Computed values

A free-standing 0.47 nm diameter [111] nanowire of Ni in Fm3̄m (10 atoms/cell) was studied in RPBE on rescaled PBEsol geometries (remark: this method missed its lab check on elements' work functions), where its work function equals 4.21 eV.